Computed values

Formula, Symmetry, Case, Functional, Calculated lowest direct band-gap energy E_dir [eV]
ScNaV2O7, "C2, #5", in the unit cell of ScAgV2O7, PBEsol+U, 3.388